crystal & space group & system & method & remark & substitutional energy [eV] \\
\hline
PtTiS₄ & P3̄m1, no. 164 & point defect Al_Pt, 1 in 6 & r²SCAN+D3(BJ) & - & -1.45 \\
Cu₂ZrCa & P4/mmm, no. 123 & point defect Ti_Zr, 1 in 8 & PBEsol & - & 0.26 \\
Al₃CuZr₃Si₂ & P31m, no. 157 & point defect Pb_Al, 1 in 9 & PBEsol & - & 2.15 \\
Au₂MgSrGe₂ & C2/m, no. 12 & point defect Li_Au, 1 in 8 & PBEsol & doubtful & 0.48 \\
NbTaHf & P3m1, no. 156 & point defect Zr_Nb, 1 in 9 & r2SCAN & - & 0.24 \\
MgAu2Sn & P4/mmm & In substituting for Au, 1 in 16 & r2SCAN & - & 0.67 \\
Al₆CuTa & P4/mmm, no. 123 & point defect Mn_Cu, 1 in 4 & SCAN+rVV10 & doubtful: it includes the strain energy of another functional's geometry & -0.90 \\
CaCrF5 & C2/m & Ni substituting for Cr (site 1 of 2), 1 in 4 & r2SCAN & - & 4.51 \\